scalar-relativistic r2SCAN predicts that a pair of neutral Sr and Sn atoms in vacuum (μ < 0 if Sn is δ−, lowest-energy electronic solution found) has a μ(R = 0.3 Å) of -1.75 D, a μ(R = 0.35 Å) of -3.40 D, a μ(R = 0.4 Å) of -0.77 D, a μ(R = 0.45 Å) of 0.21 D, a μ(R = 0.5 Å) of -1.87 D and a μ(R = 0.6 Å) of -3.83 D.

rev-vdW-DF2 gives gaseous C14H42Si7 (SMILES C[Si](C)(C)[Si]1([Si](C)(C)C)[Si](C)(C)[Si](C)(C)[Si](C)(C)[Si]1(C)C) (from the crystal with space group C2, 2 formula units per primitive cell) a dipole moment μ of 0.24 D, an average length of the Si–C bonds of 1.897 angstrom and a mean Si-Si bond length of 2.364 Å.